## AlNbP$_{2}$O$_{12}$S (space group Cc)
r2SCAN meta-GGA results
nearest-neighbour bond length d(S–O): 1.45 Å
nearest-neighbour bond length d(P–O): 1.49 Å
nearest-neighbour bond length d(Al–O): 1.84 Å
nearest-neighbour bond length d(Nb–O): 1.89 Å